{"formula": "La3Cu8Zn", "sg": "P3m1", "xc": "r2SCAN", "La 5d partial density of states at the Fermi level per eV per La atom": 1.15, "La 4f partial density of states at the Fermi level per eV per La atom": 0.15, "Cu 3d partial density of states at the Fermi level per eV per Cu atom": 0.11, "Zn 3d partial density of states at the Fermi level per eV per Zn atom": 0.009}
{"formula": "ZrFe4Zn", "sg": "F-43m, no. 216", "xc": "r2SCAN", "spectral position of the reflectivity minimum [nm]": 450, "reflectivity at the dip [%]": 46}
{"formula": "VCr6Mn2", "sg": "C2/m, no. 12", "xc": "r2SCAN", "maximum sphere-projected spin moment [μ_B]": 3.05}
{"formula": "Er5Mo2O12", "sg": "C2, no. 5", "xc": "r²SCAN+U shifted to the HSE06 gap", "remark": "4f levels left out", "calculated blueshift of the absorption onset from the bandgap [eV]": 0.22, "photon energy at which the direct absorption coefficient reaches 10 μm⁻¹ [eV]": 3.61, "coefficient of direct absorption for 589 nm light [per μm]": 3.0, "theoretical maximum power conversion efficiency of a 0.5 μm thick solar cell from direct absorption [%]": 12.0}
{"formula": "Ti4PdCu", "sg": "Cmmm", "xc": "r2SCAN", "width of the hyperbolic region [eV]": 0.00, "⟨ε2^inter⟩ (800–2500 nm)": 38}
{"formula": "Cu7ZnAl4", "sg": "P-1", "xc": "r2SCAN", "volume-normalized absorption cross section of a small nanosphere in water (400–700 nm) [μm²/μm³]": 13, "volume-normalized absorption cross section of a small nanosphere in water (700–1350 nm) [μm²/μm³]": 4.9}
{"formula": "Sr2AgTcO6", "sg": "P21/c, no. 14", "xc": "r²SCAN+SOC", "valence-band spin splitting [meV]": 0.00, "linear-in-k valence-band spin-splitting parameter [eV Å]": 0.00, "spin splitting of the conduction band [meV]": 0.00, "spin-splitting strength α in the conduction band [eV Å]": 0.00}
{"formula": "C10H7F3N2O2S", "sg": "P-1, no. 2", "xc": "r²SCAN+rVV10", "N 2p electron count per atom (filled states)": 3.3, "centre of gravity of the occupied N 2p states with respect to the top of the valence band [eV]": -4.54, "S 3p electron count per atom (filled states)": 1.6, "centre of gravity of the occupied S 3p states with respect to the top of the valence band [eV]": -6.86, "F 2p electron count per atom (filled states)": 5.1, "centre of gravity of the occupied F 2p states with respect to the top of the valence band [eV]": -6.21}
{"formula": "HfVSi", "sg": "I4/mmm, no. 139", "xc": "r2SCAN", "distance between the nearest vanadium and silicon atoms [Å]": 2.57, "distance between the nearest hafnium and silicon atoms [Å]": 2.69}
{"formula": "VFeRh2", "sg": "P4/mmm", "xc": "r2SCAN", "C11 [GPa]": 290, "C12 [GPa]": 163, "C13 [GPa]": 178, "C33 [GPa]": 323, "C44 [GPa]": 133, "C66 [GPa]": 157}
{"formula": "CaLaC4", "sg": "C2/m, no. 12", "xc": "r2SCAN", "reflectance at 450 nm [%]": 8, "reflectance at 550 nm [%]": 5, "reflectance at 633 nm [%]": 43, "reflectance at 650 nm [%]": 53}
{"formula": "CsNa2Y2(BO3)(PO4)2", "sg": "Cmcm", "xc": "r²SCAN shifted to the HSE06 gap", "a-axis refractive index at 589 nm": 1.62, "index of refraction for b-polarized light (589 nm)": 1.64, "real part of the refractive index for E ∥ c at 589 nm": 1.64}
{"formula": "AlAsS4", "sg": "I222, no. 23", "xc": "r²SCAN+rVV10", "E_above_hull [meV atom⁻¹]": 101, "cohesive energy [eV atom⁻¹]": 3.68, "density [g/cm3]": 2.49}
{"formula": "Ti4AuGaC2", "sg": "P-6m2, no. 187", "xc": "r2SCAN", "net spin magnetic moment including spin–orbit interaction [μB per formula unit]": 0.36}
{"formula": "Pd2Pt3Al3", "sg": "Immm", "xc": "r2SCAN", "D(EF) [per eV per atom]": 0.33}
{"formula": "Pd12Cu3Al", "sg": "P4/mmm", "xc": "r2SCAN", "unscreened Drude plasma energy [eV]": 5.46, "lowest bare plasma energy over all polarisations [eV]": 5.36, "plasmonic figure of merit −ε′/ε″ at 633 nm": 0.70, "solar absorptance of an opaque sample [%]": 28, "daylight transmittance of a 10 nm film [%]": 24, "width of the hyperbolic region [eV]": 0.00}
{"formula": "SrSbS3", "sg": "Pnma, no. 62", "xc": "r2SCAN", "C11 [GPa]": 87.3, "C12 [GPa]": 51.8, "C13 [GPa]": 40.5, "C22 [GPa]": 109, "C23 [GPa]": 27.7, "C33 [GPa]": 92.2}
{"formula": "Mg2NiSn2", "sg": "C2/m, no. 12", "xc": "r2SCAN", "Ni 3d electron count per atom (filled states)": 9.0, "Ni 3d-band center vs. EF (occupied states) [eV]": -1.90, "Sn 5s electron count per atom (filled states)": 1.6, "Sn 5s-band center vs. EF (occupied states) [eV]": -7.68, "Sn 5p electron count per atom (filled states)": 3.4, "Sn 5p-band center vs. EF (occupied states) [eV]": -3.12}
{"formula": "C14H4N4F6", "sg": "P-1", "xc": "r²SCAN+rVV10", "distance between the nearest carbon and hydrogen atoms [Å]": 1.08, "distance between the nearest carbon and fluorine atoms [Å]": 1.33, "distance between the nearest carbon and nitrogen atoms [Å]": 1.33, "shortest C–C distance [Å]": 1.36}
{"formula": "CeNiGe", "sg": "P63/mmc, no. 194", "xc": "r2SCAN", "Ce 5d electron count per atom (filled states)": 2.4, "centre of gravity of the occupied Ce 5d states with respect to the top of the valence band [eV]": -2.50, "Ce 4f electron count per atom (filled states)": 1.1, "centre of gravity of the occupied Ce 4f states with respect to the top of the valence band [eV]": -0.67, "Ni 3d electron count per atom (filled states)": 8.8, "centre of gravity of the occupied Ni 3d states with respect to the top of the valence band [eV]": -1.86}
{"formula": "Cs3PaU2Se6", "sg": "C2/m, no. 12", "xc": "r²SCAN+rVV10", "maximum sphere-projected spin moment [μ_B]": 2.66}
{"formula": "Sc3CoAg2", "sg": "Cmmm, no. 65", "xc": "r2SCAN", "distance between the nearest scandium and cobalt atoms [Å]": 2.75, "distance between the nearest scandium and silver atoms [Å]": 2.84}
{"formula": "C2H8Li2N8O8", "sg": "C2/c, no. 15", "xc": "r²SCAN+rVV10 shifted to the HSE06 gap", "refractive index at 43° from [001] at a wavelength of 589 nm": 1.52, "index of refraction for b-polarized light (589 nm)": 1.96, "refractive index at 589 nm in a direction 31° from the a axis": 2.50}
{"formula": "ZnFe2(SeO3)4", "sg": "Pc, no. 7", "xc": "r²SCAN+U", "shear modulus of elasticity [GPa]": 26.7, "Young's modulus of elasticity [GPa]": 68.5, "Poisson's ratio": 0.28, "density [g/cm3]": 4.26, "bulk modulus under hydrostatic loading [GPa]": 52.8, "universal anisotropy factor AU": 0.25}
{"formula": "Mg2Si2As3P", "sg": "C2, no. 5", "xc": "r²SCAN+SOC", "spin-orbit split-off energy [eV]": 0.23, "valence-band spin splitting [meV]": 4, "linear-in-k valence-band spin-splitting parameter [eV Å]": 0.16, "spin splitting of the conduction band [meV]": 0.00}
{"formula": "Nd3Rh4Ge13", "sg": "Pm-3n, no. 223", "xc": "r2SCAN", "mean net atomic charge of Nd from Bader analysis [e]": 1.57, "mean net atomic charge of Rh from Bader analysis [e]": -0.81, "mean net atomic charge of Ge from Bader analysis [e]": -0.11}
{"formula": "Nb2NiTe6", "sg": "C2/m, no. 12", "xc": "r²SCAN+rVV10", "lightness (L*)": 69, "CIELAB a*": 3, "CIE 1976 b* coordinate": 1, "C* (CIELAB color)": 3}
{"formula": "BiCoSe", "sg": "P213", "xc": "r2SCAN", "magnitude of the Co quadrupole coupling constant [MHz]": 25.5, "highest-frequency Co NQR line [MHz]": 5.46, "main component Vzz of the EFG tensor at Se [×10²¹ V/m²]": 3.06, "electric field gradient asymmetry η at the selenium nucleus": 0.00}
{"formula": "Au3InSn", "sg": "Pmmn, no. 59", "xc": "r2SCAN", "width of the hyperbolic region [eV]": 0.00, "⟨ε2^inter⟩ (800–2500 nm)": 60}
{"formula": "Mg3Pd4Ga", "sg": "I4/mmm, no. 139", "xc": "r2SCAN", "interband contribution to ε2 at 3 eV": 6.3, "interband contribution to ε2 at 5 eV": 5.5}
{"formula": "EuPdSbO6", "sg": "P-31c", "xc": "r2SCAN", "mean Eu Bader volume [Å3]": 15.8, "mean Pd Bader volume [Å3]": 10.8, "mean Sb Bader volume [Å3]": 9.0, "mean O Bader volume [Å3]": 13.7}
{"formula": "NiRh", "sg": "C2, no. 5", "xc": "r2SCAN", "Ni 3d electron count per atom (filled states)": 8.7, "Ni 3d-band center vs. EF (occupied states) [eV]": -2.17, "Rh 4d electron count per atom (filled states)": 8.3, "Rh 4d-band center vs. EF (occupied states) [eV]": -3.07}